Simulation summary

Within DFT (LDA), TiNbFe$_{4}$ (P6$_{3}$mc, no. 186) is found to have a density of states within about 0.4 eV of the Fermi energy of 1.343 states/eV per atom, a spin polarization near the Fermi level of -2.16 % and a maximum spin magnetic moment on a single atom of 0.400 Bohr magnetons.

A neutral H interstitial defect ($\mathrm{H_{i}}$) in C15 MgZn$_{2}$ (supercell of 24 atoms) was studied in DFT (r2SCAN), where its density of states within about 0.4 eV of the Fermi energy equals 0.238 states/eV per atom.

A neutral La vacancy in Li2LaAl (Fm-3m) (32-atom cell) was studied in optB88-vdW, where its density of states within about 0.4 eV of the Fermi energy equals 0.558 states/eV per atom.

Within r2SCAN+rVV10, Zr-site Hf ($\mathrm{Hf_{Zr}}$) in ZrTaN$_{2}$ (P$\bar{6}$m2, no. 187) (1-in-9 replacement) is found to have a density of states within about 0.4 eV of the Fermi energy of 0.355 states/eV per atom.

Within DFT (PBEsol), a neutral As monovacancy ($\mathrm{V_{As}}$) in TaSiAs (P4/nmm, no. 129) (24-atom simulation cell, +1% equibiaxial strain parallel to (001)) is found to have a density of states within about 0.4 eV of the Fermi energy of 0.301 states/eV per atom.

Ba-site K ($\mathrm{K_{Ba}}$) in CeMg2Si2-type BaPd$_{2}$As$_{2}$ (with 25% potassium) was studied in DFT (r2SCAN), where its density of states within about 0.4 eV of the Fermi energy equals 0.550 states/eV per atom.

Within DFT (r2SCAN), Te-site I ($\mathrm{I_{Te}}$) (next to 2 Pd and 1 Pt) in PtPdTe$_{2}$Se$_{2}$ (Pm, no. 6) (1-in-8 replacement) is found to have a density of states within about 0.4 eV of the Fermi energy of 0.337 states/eV per atom.

Within RPBE, a neutral S monovacancy ($\mathrm{V_{S}}$) (site 6 of 8) in Zr$_{2}$WMoS$_{8}$ (P3m1, no. 156) (supercell of 36 atoms) is found to have a density of states within about 0.4 eV of the Fermi energy of 0.283 states/eV per atom.

Ni$_{2}$CuSn (Amm2, no. 38) was studied in DFT (PBEsol), where its density of states within about 0.4 eV of the Fermi energy equals 0.614 states/eV per atom.

Within DFT (PBEsol), a neutral Al monovacancy ($\mathrm{V_{Al}}$) (next to 8 Al and 4 Ti) in TiTaAl$_{6}$ (P4/mmm, no. 123) (supercell of 32 atoms) is found to have a density of states within about 0.4 eV of the Fermi energy of 0.420 states/eV per atom.

A neutral Zn monovacancy ($\mathrm{V_{Zn}}$) in L12 NbZn$_{3}$ (Pm$\bar{3}$m, no. 221) (supercell of 32 atoms) was studied in DFT (LDA), where its density of states within about 0.4 eV of the Fermi energy equals 0.444 states/eV per atom.

A neutral Ge-on-Sn antisite defect ($\mathrm{Ge_{Sn}}$) (next to 3 Ge and 1 Sn) in Ge$_{2}$Sn$_{3}$ (C2/m, no. 12) (supercell of 30 atoms) was studied in DFT (PBE), where its density of states within about 0.4 eV of the Fermi energy equals 0.112 states/eV per atom.

Ge-site Al ($\mathrm{Al_{Ge}}$) (10-fold site) in MoGeSi (Pmn2$_{1}$, no. 31) (with 25% aluminum) was studied in PBEsol+SOC, where its density of states within about 0.4 eV of the Fermi energy equals 0.259 states/eV per atom.

Within DFT (r2SCAN), Ga-site Cd ($\mathrm{Cd_{Ga}}$) (4-fold site) in SrGa$_{4}$ (I4/mmm, no. 139) (with 12.5% cadmium) is found to have a density of states within about 0.4 eV of the Fermi energy of 0.245 states/eV per atom.

Zn substituting for Si in TiSi (Pnma) (under +2.4% of biaxial strain in the (100) plane, 6.25% Zn) was studied in DFT (PBE), where its density of states within about 0.4 eV of the Fermi energy equals 0.478 states/eV per atom.

Neutral interstitial O ($\mathrm{O_{i}}$) in rutile-type iridium oxide (supercell of 24 atoms) was studied in LAK, where its density of states within about 0.4 eV of the Fermi energy equals 0.456 states/eV per atom.

Within DFT (PBE), WTi$_{4}$C$_{5}$ (R$\bar{3}$m, no. 166) is found to have a density of states within about 0.4 eV of the Fermi energy of 0.250 states/eV per atom.

ScTi$_{3}$N$_{4}$ (Cmmm, no. 65) was studied in DFT (PBEsol), where its density of states within about 0.4 eV of the Fermi energy equals 0.368 states/eV per atom.

Within GFN1-xTB (tight binding), a neutral C-on-Si antisite defect ($\mathrm{C_{Si}}$) (site 9 of 9) in GeSi$_{9}$C$_{4}$ (Cm, no. 8) (supercell of 42 atoms) is found to have a density of states within about 0.4 eV of the Fermi energy of 0.119 states/eV per atom.

Within DFT (LDA), Ge-site Ga ($\mathrm{Ga_{Ge}}$) in WMoGeSi$_{3}$ (Cm, no. 8) (with 16.7% gallium) is found to have a density of states within about 0.4 eV of the Fermi energy of 0.198 states/eV per atom.

Within WC, C-site P ($\mathrm{P_{C}}$) (next to 3 Nb and 3 Ta) in Ta$_{2}$NbC$_{3}$ (P$\bar{3}$m1, no. 164) (1-in-12 replacement) is found to have a density of states within about 0.4 eV of the Fermi energy of 0.340 states/eV per atom.

Hf-site Sc ($\mathrm{Sc_{Hf}}$) in HfZrAl$_{6}$ (I4mm, no. 107) (with 20% scandium) was studied in DFT (PBE), where its density of states within about 0.4 eV of the Fermi energy equals 0.275 states/eV per atom.

Sn-site Sb ($\mathrm{Sb_{Sn}}$) in a sheet of SnO (tin monoxide) (with 12.5% antimony) was studied in DFT (PBEsol), where its density of states within about 0.4 eV of the Fermi energy equals 0.331 states/eV per atom.

Within DFT (LDA), W-site Sn ($\mathrm{Sn_{W}}$) (site 2 of 2) in WMoN$_{2}$ (P3m1, no. 156) (with 25% tin) is found to have a density of states within about 0.4 eV of the Fermi energy of 0.315 states/eV per atom.

Ta-site Zr ($\mathrm{Zr_{Ta}}$) in TaWMo$_{2}$ (P2/m, no. 10) (with 25% zirconium) was studied in LDA (VWN), where its density of states within about 0.4 eV of the Fermi energy equals 0.512 states/eV per atom.

N-site P ($\mathrm{P_{N}}$) (next to 1 Cr and 5 Ti) in Ti$_{3}$CrN$_{4}$ (P4/mmm, no. 123) (1-in-16 replacement) was studied in DFT (PBEsol), where its density of states within about 0.4 eV of the Fermi energy equals 0.448 states/eV per atom, its spin polarization near the Fermi level equals 1.52 %, its M$_{tot}$ per cell equals 0.505 Bohr magnetons and its maximum spin magnetic moment on a single atom equals 2.245 Bohr magnetons.

Within DFT (PBE), Pb substituting for Mo (next to 4 Mo and 4 Ta) in TaMo5 (Cmmm) (20% Pb) is found to have a density of states within about 0.4 eV of the Fermi energy of 0.887 states/eV per atom.

Within DFT (PBE), Ge substituting for Si in tetragonal WSi2 (I4/mmm) (1 in 18) is found to have a density of states within about 0.4 eV of the Fermi energy of 0.145 states/eV per atom.

Within DFT (PBEsol), Hf$_{3}$ZrC$_{4}$ (Cmmm, no. 65) is found to have a density of states within about 0.4 eV of the Fermi energy of 0.150 states/eV per atom.

Within DFT (PBE), Pd-site Ni ($\mathrm{Ni_{Pd}}$) in FePd (iron palladium) (R$\bar{3}$m, no. 166) (with 12.5% nickel) is found to have a density of states within about 0.4 eV of the Fermi energy of 0.927 states/eV per atom, a spin polarization near the Fermi level of -63.93 %, a M$_{tot}$ per cell of 25.05 Bohr magnetons and a maximum spin magnetic moment on a single atom of 2.819 Bohr magnetons.

Si6CGe5 (P3m1) was studied in DFT (PBEsol), where its density of states within about 0.4 eV of the Fermi energy equals 0.086 states/eV per atom.

Within DFT (PBEsol), Hf$_{3}$VN$_{4}$ (C2/m, no. 12) is found to have a density of states within about 0.4 eV of the Fermi energy of 0.447 states/eV per atom.